First-principles data

Formula, Symmetry, System, Theory, Remark, Configurational energy relative to the ordered P3m1 structure containing 33% unlike pairs [meV/atom]
trigonal AlGaN2, P3m1, P3m1 atomic arrangement with 50% mixed pairs, PBE, -, 0.752
hexagonal Cd3SeTe2, P63mc, -, r²SCAN, doubtful: it includes the strain energy of another functional's geometry, 0.008
Ga2PAs, P3m1, P3m1 order with 17% unlike pairs, LDA, doubtful: it includes the strain energy of another functional's geometry, -0.008
triclinic InAlGaP3, P1, -, GFN1-xTB (tight binding), -, -1.205
trigonal ZnCoO2, P3m1, P3m1 atomic arrangement with 17% mixed pairs, PBE+U, doubtful: it includes the strain energy of another functional's geometry, 4.821
Cd2ZnTe3, P3m1, P3m1 order with 17% unlike pairs, PBEsol, doubtful: it includes the strain energy of another functional's geometry, 0.208
trigonal Zn2MgO3, P3m1, P3m1 atomic arrangement with 17% mixed pairs, MACE-MPA-0+D3(BJ) (machine-learned potential), -, 1.736
trigonal LuYO3, P3m1, P3m1 atomic arrangement with 17% mixed pairs, MACE-MPA-0 (machine-learned potential), -, 0.173
trigonal Cd3Se2Te, P3m1, P3m1 atomic arrangement with 17% mixed pairs, WC, doubtful: it includes the strain energy of another functional's geometry, -1.106
trigonal BiNaTeSe, P3m1, P3m1 atomic arrangement with 67% mixed pairs, PBE, -, -19.00
hexagonal AlGa2N3, P63mc, -, PW91, doubtful: it includes the strain energy of another functional's geometry, 0.057
trigonal Zn3S2Se, P3m1, P3m1 atomic arrangement with 17% mixed pairs, PBEsol+D3(BJ), -, -0.078